r2SCAN run on C11b Hf2Cu, (001) facet, terminated by Hf over Hf finished: work function φ = 3.93 eV
r2SCAN with HSE06 band edges run on perovskite potassium magnesium trifluoride, Mg self-interstitial (remark: further charges may be stable) finished: (+1/+2) charge transition level above the VBM = 7.32 eV, (+1/+2) charge transition level below the CBM = 2.28 eV, (0/+1) charge transition level above the VBM = 8.65 eV, (0/+1) charge transition level below the CBM = 0.96 eV
r2SCAN with HSE06 band edges run on erbium pyrogermanate (Er2Ge2O7), O-site F, 8b position, fractional coordinates 0.03, 0.08, 0.87, optimal growth conditions for forming the defect finished: defect formation energy at mid-gap = 0.39 eV
r2SCAN run on orthorhombic BaMgRhIn3 in No. 51, neutral Mg vacancy, in the magnesium-rich limit finished: ΔEf without atomic relaxation = 1.95 eV, net moment change = 0.0 μ_B
r2SCAN with HSE06 band edges run on Sr2MgH6 in P-3m1, Mg on Sr's site finished: (0/+2) charge transition level above the VBM = 1.05 eV, (0/+2) charge transition level below the CBM = 2.67 eV, (-1/0) charge transition level above the VBM = 3.36 eV, (-1/0) charge transition level below the CBM = 0.37 eV, (-2/-1) charge transition level above the VBM = 3.37 eV, (-2/-1) charge transition level below the CBM = 0.35 eV
r2SCAN+rVV10 with HSE06 band edges run on RbSbS2 in P-1, Sn on Sb's site, site 2i at 0.28 0.99 0.59 finished: number of unpaired spins in charge state +1 = 0.00, number of unpaired spins in charge state 0 = 1, number of unpaired spins in charge state -1 = 0.00
r2SCAN+U run on orthorhombic SrMnO(BO3) in No. 62, (001) facet, terminated by B over 2 O finished: outward shift δz of outer B atoms with respect to mid-slab = -0.82 Å
r2SCAN run on austenitic Ni2FeGa, (110) facet, terminated by Ni2FeGa over Ni2FeGa finished: specific surface energy = 1.71 J m-2
r2SCAN run on D019 Ti3Ga in P63/mmc, (0001) surface, ending in Ti3Ga over Ti3Ga finished: outward shift δz of outer Ti atoms with respect to mid-slab = -0.06 Å, outward shift δz of outer Ga atoms with respect to mid-slab = 0.01 Å
r2SCAN run on triclinic SrBi6O4(PO4)4 in No. 2, (001) facet, terminated by Bi over O finished: calculated surface gap = 4.15 eV
r2SCAN run on Cr2Ga0.75Ge0.25C in No. 194, disordered solid solution finished: mean atomic volume = 11.8 A^3/atom
HSE06 run on monoclinic V2O3(SeO3)2 in No. 14, vanadium vacancy, reduced coordinates (0.39, 0.13, 0.63), position 4e finished: (-2/-1) charge transition level above the VBM = 2.50 eV, (-2/-1) charge transition level below the CBM = 0.80 eV, (-3/-2) charge transition level above the VBM = 2.97 eV, (-3/-2) charge transition level below the CBM = 0.33 eV, (-5/-3) charge transition level above the VBM = 3.18 eV, (-5/-3) charge transition level below the CBM = 0.12 eV
r2SCAN run on cubic Ti3TaN in No. 221, (100) facet, terminated by TiTa over Ti2N and, on the other side, terminated by Ti2N over TiTa finished: average surface energy = 2.04 J m-2, mean direction-averaged surface stress (tensile positive) = 3.4 N/m
HSE06 run on monoclinic zirconium dioxide, complex of O-site C and Zr-site Ta finished: binding energy Eb (energy released on pairing) for Fermi energy at mid-gap = -0.13 eV, binding energy Eb (energy released on pairing) for Fermi energy at the conduction band edge = 0.41 eV, binding energy Eb (energy released on pairing) for neutral pair from neutral constituents = 2.37 eV
r2SCAN run on beta-YAl3 in R-3m, (10-11) surface, ending in half a plane of YAl over Y finished: outward shift δz of outer Al atoms with respect to mid-slab = -0.36 Å, outward shift δz of outer Y atoms with respect to mid-slab = -0.11 Å
r2SCAN run on GaxRu1−xAs (x = 0.633) in No. 216, disordered solid solution finished: mean Ga–As NN distance = 2.46 Å, mean Ru–As NN distance = 2.36 Å
r2SCAN run on bixbyite In2O3 in Ia-3, F on O's site next to Mo on In's site finished: binding energy Eb (energy released on pairing) for F_O^• + Mo_In^••• → (F_O-Mo_In)^•••• = -1.18 eV, binding energy Eb (energy released on pairing) for F_O^• + Mo_In^•• → (F_O-Mo_In)^••• = -0.83 eV, binding energy Eb (energy released on pairing) for F_O^• + Mo_In^• → (F_O-Mo_In)^•• = -0.48 eV
DD-RSH-CAM run on cubic SrTiO3 in Pm-3m, interstitial Ti (remark: The perfect crystal gains by a distortion that a defect or a carrier set off in the larger supercell, so it is probably unstable at 0 K, and these numbers are for the undistorted form) finished: zero-phonon line for hole capture in charge state +3 = 2.83 eV, reorganization energy for hole capture by the q = +3 defect = 2.06 eV, average phonon energy ⟨ħω⟩ for hole trapping at a defect of charge +3 = 41 meV, Huang–Rhys factor S (lower bound, hole capture, q = +3) = 50.5, classical hole capture barrier from the configuration coordinate diagram (initial charge +3) = 0.07 eV
r2SCAN run on tetragonal MnFe3Si8 in No. 123, (001) facet, terminated by Si over Fe, Si, Si and Mn finished: work function φ = 5.60 eV
r2SCAN with HSE06 band edges run on zircon-type ScPO4 in I41/amd, N on O's site finished: (0/+1) charge transition level above the VBM = 1.37 eV, (0/+1) charge transition level below the CBM = 5.33 eV, (-1/0) charge transition level above the VBM = 2.57 eV, (-1/0) charge transition level below the CBM = 4.12 eV
r2SCAN+rVV10 with HSE06 band edges run on HgGa4As4Se in R3m, Mg on Ga's site, site 3a at 0 0 0.19 finished: (-1/0) charge transition level above the VBM = 0.02 eV, (-1/0) charge transition level below the CBM = 0.96 eV
r2SCAN run on Sc3S4 in C2/m, dilute C solute on S's site finished: solution energy at the solubility limit = 1.02 eV, volume change ΔV = -5.1 Å³ per solute atom
r2SCAN with HSE06 band edges run on monoclinic Y4Al2O9 in No. 14, Al-site Mg, reduced coordinates (0.09, 0.68, 0.38), position 4e finished: number of unpaired spins in charge state +1 = 0.00, number of unpaired spins in charge state 0 = 1, number of unpaired spins in charge state -1 = 0.00
r2SCAN run on tetragonal β-bismuth(III) oxide finished: closest Bi–O contact distance = 2.11 Å
r2SCAN+rVV10 run on triclinic C12H8Hg2I4N6 in No. 2, (111) facet, terminated by 2 H over H, C2N2 (out of C2N2I) and CN, from the bulk band edges finished: ionization energy = 5.81 eV
r2SCAN+rVV10 run on ZrGeTeSe3 in Cmc21 finished: layer exfoliation energy = 18.0 meV/Å^2, energy per atom required to isolate a layer from the bulk = 60 meV/atom, ionisation energy I of the free-standing layer = 5.36 eV
HSE06 run on rhombohedral RbYO2 in No. 166, O-site Cl finished: (0/+1) charge transition level above the VBM = 5.12 eV, (0/+1) charge transition level below the CBM = 0.04 eV
r2SCAN run on Cu2ZnGeSe4 in I-4, (102) surface, ending in Cu2ZnGeSe4 over Cu2ZnGeSe4 finished: average surface energy = 0.51 J m-2, mean direction-averaged surface stress (tensile positive) = 0.5 N/m
r2SCAN with HSE06 band edges run on orthorhombic silver sulphate, O vacancy, at the chemical potential limit most favorable to the defect (remark: further charges may be stable) finished: defect formation energy at mid-gap = 1.25 eV
r2SCAN with HSE06 band edges run on fischesserite (Ag3AuSe2), Ag-site Sm, at the chemical potential limit most favorable to the defect (remark: further charges may be stable) finished: defect formation energy at mid-gap = 1.21 eV
r2SCAN run on Mn5Sn7 in I4mm, (110) surface, ending in half a plane of Sn over Sn finished: specific surface energy = 0.84 J m-2
HSE06 on a learned potential's paths run on Mg2CdTeSe2 in Cmc21, Mg migration by the vacancy mechanism, charge: 2, path: the easiest finished: diffusion energy barrier = 0.77 eV